DFT (LDA) gives Mo3HfN4 in P4/mmm, tetragonal (remark: doubtful: it includes the strain energy of another functional's geometry) an energy of formation of -0.86 eV/atom. DFT-PBEsol predicts that MgCu2-type Al2Sr (remark: doubtful) has a density of states within about 0.2 eV of the Fermi level of 0.526 states/eV per atom. HSE06@PBE predicts that Al4SeS3 in P3m1, trigonal (lattice fixed to that of Ga4SeS3) has a calculated band gap of 1.81 eV. DFT-PBEsol predicts that Al3Ga3N4As2 in Pmm2, orthorhombic (uniaxial strain ε = -1% along [010]) has a density of states within about 0.4 eV of the Fermi level of 0.151 states/eV per atom, an energy relative to the unstrained cell of 0.453 meV/atom and a uniaxial stress, positive in tension of -1.008 GPa.